Computed values

gas-phase reaction GeH3(OtBu) → GeH2 + tBuOH by PBE0-D3(BJ) → magnitude of the transition state's imaginary frequency 1514 cm-1, Ge-H distance in the transition state (breaking bond) 1.623 Å, Ge-O distance in the transition state (breaking bond) 1.983 Å, O-H distance in the transition state (forming bond) 1.367 Å
gaseous TiMe2⁻, doublet, anion of: dimethyltitanium by B2GP-PLYP-D3(BJ)//ωB97X-D3(BJ) → electronic energy of the quartet relative to the doublet 0.17 eV
a-InGaZnO4, Ga atom (bonded to 4 O; 3.91 Å from the defect) (the higher in coupling of 2 such) at an O vacancy (charge 0; the missing O was bonded to 2 Ga and 1 Zn; nearest metals Ga at 1.6 Å, Ga at 1.6 Å, Zn at 2.0 Å, Zn at 3.8 Å and In at 3.8 Å) by LAK on r²SCAN geometries (remark: such values missed their lab check; a learned potential made the glass) → quadrupole coupling C_Q of ⁷¹Ga 11.5 MHz
HfCp(NMe2)3 adsorbed on bare TiN(111), ending in Ti, coverage 0.68 per nm², intact by r²SCAN+rVV10 (remark: partly dissociated, with a bond stretched by over 18%; the slab's magnetism is unchecked; the slab's magnetism is probably much exaggerated; at best metastable, as a reacted form is lower in r2SCAN+rVV10) → shortest bond from adsorbate C to surface Ti 2.05 Å, shortest bond from adsorbate H to surface Ti 1.96 Å, largest change in Hf-C bond length on adsorption 1.379 Å, largest change in C-C bond length on adsorption 0.127 Å, largest change in C-H bond length on adsorption 0.077 Å
clean Si(001)-(2×1) capped with a single atomic layer of Ge, reaction PH3(g) → PH2* + H* (dissociative adsorption) at the two atoms of one dimer (bare Ge and bare Ge), 2.36 nm² cell by r²SCAN+rVV10 → P-Ge distance at the transition state (a bond that the reaction forms) 2.35 Å, H-Ge distance at the transition state (a bond that the reaction forms) 1.94 Å, P-H distance at the transition state (a bond that the reaction breaks) 1.64 Å, lower bound on the transition state's imaginary frequency 900 cm-1
fluorinated β-Ga2O3(010), with 2.9 terminal F and 8.7 bridging F per nm², etch step HF(g) → F (on 1 Ga) + H (on 1 O) (HF splitting its H-F bond, starting over Ga and O), 1.37 nm² cell by transition-state theory on HSE06-D3(BJ)//r²SCAN+rVV10 (remark: not checked against measurements; a higher saddle may lie on the way; the surface is metastable, as it has a lower form) → log10 of the rate of crossing the barrier in s⁻¹ (from the gas at 1 Torr, per free site, 600 °C) 3.0, log10 of the rate constant of crossing the barrier in s⁻¹ (from the adsorbed state, 25 °C) -4.4, log10 of the rate constant of crossing the barrier in s⁻¹ (from the adsorbed state, 250 °C) 3.1, log10 of the rate constant of crossing the barrier in s⁻¹ (from the adsorbed state, 600 °C) 7.2
the reaction O3* → O2* + O* on Ru(0001) precovered with 9.8 O per nm², 1.02 nm² cell by RPBE//rev-vdW-DF2 (remark: not checked against measurements; an adsorbed state may be short-lived; it may split as it lands) → reaction energy (each species adsorbed separately) -2.01 eV
Ge diffusion in fcc Cu (bulk) by RPBE (remark: the same calculation in r2SCAN missed its lab check) → activation energy including any defect formation 1.52 eV
V_O plus 2 N replacing 2 neighboring O, near the a-HfO2/a-In2O3 heterointerface, 0.0 Å into the amorphous HfO2 from interface 1 by TASK (remark: one site in one model; one charge is only metastable; the defect moves or rebonds away from this site; includes a wider rearrangement of the stack; the same calculation in HSE06 missed its lab check) → transition level above valence band of amorphous In2O3 (+2/+1) 2.15 eV
AlH(N(CH3)2) on CoAl(110), mixed Al/Co termination by rev-vdW-DF2 → net Bader charge on the adsorbate 0.67 e, work function change on adsorption (one adsorbate per 0.91 nm²) -0.55 eV, highest harmonic wavenumber of the adsorbate 2992 cm-1
clean Al(111), O atom (bonded to C, and to Al of the surface; accepting an H bond from O) of intact adsorbed acetylacetone (enol), coverage 0.91 per nm² by r²SCAN on r²SCAN+rVV10 geometries → Bader charge of O (ground state) -1.41 e, Bader charge of O (with the core hole, counting its charge) -0.84 e, adsorbate's gain of Bader electrons with the core hole (which overstates the charge transfer) 0.39
amorphous indium gallium zinc oxide with an atomic ratio of In:Ga:Zn = 2:2:1, O atom (bonded to 1 In and 2 Zn; 3.81 Å from the defect) at interstitial H (charge -1; as a hydroxyl; nearest metals Ga at 2.4 Å, In at 2.6 Å, In at 2.7 Å, In at 3.2 Å and In at 3.2 Å) by HSE06 on r²SCAN geometries (remark: such values missed their lab check; a learned potential made the glass; metals trap two of the electrons, and in HSE06 such forms are almost never as stable as charge +1; includes a lasting rearrangement of the glass) → quadrupole coupling C_Q of ¹⁷O 4.28 MHz